{"compound": "AlB2As3", "space_group": "Cmc2_1", "system": "at 16 GPa", "method": "PBE", "DOS near EF (about ±0.4 eV) [states/eV per atom]": 0.071}
{"compound": "ordered HfPtS0.5Se3.5", "space_group": "P3m1", "system": "+1.5% (0001) biaxial strain", "method": "LDA", "DOS near EF (about ±0.4 eV) [states/eV per atom]": 0.165}
{"compound": "Ti8Al4CN3", "space_group": "P-3m1", "system": "+2% biaxial strain in the (0001) plane, other dimensions held", "method": "LAK", "DOS near EF (about ±0.4 eV) [states/eV per atom]": 0.429}
{"compound": "TiV2NbS8", "space_group": "Pm", "method": "PW91", "DOS near EF (about ±0.4 eV) [states/eV per atom]": 0.422, "near-EF spin polarization [%]": 55.65}
{"compound": "Y3Pt2Ga9", "space_group": "Immm", "method": "PBE", "DOS near EF (about ±0.4 eV) [states/eV per atom]": 0.334}
{"compound": "Ta4SnSe10", "space_group": "R3m", "system": "-1.2% (0001) biaxial strain", "method": "LDA", "remark": "doubtful", "DOS near EF (about ±0.4 eV) [states/eV per atom]": 0.646}
{"compound": "zeta-FeZn13", "system": "+1.5% (001) biaxial strain", "method": "r²SCAN+rVV10", "DOS near EF (about ±0.4 eV) [states/eV per atom]": 0.282}
{"compound": "T2-V5B2Si", "system": "-2% strain applied along the [110] axis", "method": "PBE", "DOS near EF (about ±0.4 eV) [states/eV per atom]": 0.448, "total energy per atom referenced to zero strain [meV atom⁻¹]": 5.779, "stress along the uniaxial loading direction (positive for tension) [GPa]": -8.332}
{"compound": "Ta2NbC3", "space_group": "P3", "system": "at the lattice parameters of Ta2NbN3", "method": "PBE", "DOS near EF (about ±0.4 eV) [states/eV per atom]": 0.550}
{"compound": "Zr5AsPTe4", "space_group": "R3m", "method": "LDA", "DOS near EF (about ±0.4 eV) [states/eV per atom]": 0.334}
{"compound": "WGeSi", "space_group": "Ibam", "system": "-2.4% strain applied along the [010] axis", "method": "PBE", "DOS near EF (about ±0.4 eV) [states/eV per atom]": 0.197}
{"compound": "Hf4ZrNbN6", "space_group": "P3m1", "system": "-3% (0001) biaxial strain", "method": "r2SCAN", "DOS near EF (about ±0.4 eV) [states/eV per atom]": 0.291, "total energy per atom referenced to zero strain [meV atom⁻¹]": 33.81, "average in-plane stress (tensile positive) [GPa]": -16.33}